Calculated properties

* InGaP2 in P3m1: PBE enthalpy of formation -0.28 eV per atom